First-principles data

rhombohedral La4HfZr2O12 (R-3), -1% uniaxial strain parallel to [11-20]
functional: DFT-PBEsol
hole effective mass (harmonic mean over directions): 1.103 m_e
total energy per atom referenced to zero strain: 0.989 meV per atom
tension-positive uniaxial stress: -2.231 GPa

Ga4TeSe2S (P3m1)
functional: DFT-r2SCAN
hole effective mass (harmonic mean over directions): 0.313 m_e

ScGaO3 (C2/m)
functional: optB88-vdW
remark: doubtful
hole effective mass (harmonic mean over directions): 2.048 m_e

tetragonal MgAl2HfO6 (P4/mmm)
functional: DFT-PBE
remark: doubtful
hole effective mass (harmonic mean over directions): 0.956 m_e

LaScTa2O8 (P2)
functional: DFT-PBE
remark: doubtful
hole effective mass (harmonic mean over directions): 5.545 m_e

tetragonal BST50 (BaSrTi2O6) (I4mm), +3% uniaxial strain parallel to [100]
functional: DFT-PBEsol
hole effective mass (harmonic mean over directions): 1.176 m_e
total energy per atom referenced to zero strain: 8.916 meV per atom
tension-positive uniaxial stress: 7.927 GPa

orthorhombic MgZnO2 (Ima2), +2.25% uniaxial strain parallel to [010]
functional: DFT-PBEsol
hole effective mass (harmonic mean over directions): 0.760 m_e
total energy per atom referenced to zero strain: 1.963 meV per atom
tension-positive uniaxial stress: 2.389 GPa

Na2Zn2O3 (P21/c), -3.6% biaxial strain in the (100) plane
functional: mBJ
hole effective mass (harmonic mean over directions): 1.293 m_e

defect chalcopyrite zinc thiogallate, -1% (001) biaxial strain
functional: DFT-PBEsol
hole effective mass (harmonic mean over directions): 0.407 m_e
total energy per atom referenced to zero strain: 1.057 meV per atom
mean in-plane stress σ∥ (positive = tensile): -0.716 GPa

MgCd2HgS4 (Cm), on the lattice of MgCd2HgSe4
functional: DFT-PBEsol
hole effective mass (harmonic mean over directions): 0.277 m_e

fluorite titanium dioxide
functional: DFT-r2SCAN
hole effective mass (harmonic mean over directions): 0.571 m_e
expt.: TiO2 (anatase, I41/amd): hole mass 0.8 m_e

half-Heusler ZrCoSb
functional: DFT-PBEsol
hole effective mass (harmonic mean over directions): 1.225 m_e

monoclinic MgZn2O3 (Cm), +2.4% strain along [100], no Poisson relaxation
functional: DFT (LDA)
hole effective mass (harmonic mean over directions): 0.656 m_e

hexagonal InNbC2 (P6_3mc)
functional: PBEsol+SOC
hole effective mass (harmonic mean over directions): 0.630 m_e

orthorhombic GeZnO2 (Cmmm)
functional: DFT-r2SCAN
remark: doubtful
hole effective mass (harmonic mean over directions): 1.558 m_e

tetragonal BaSrHf2O6 (P4/mmm)
functional: GLLB-SC
remark: doubtful
hole effective mass (harmonic mean over directions): 1.498 m_e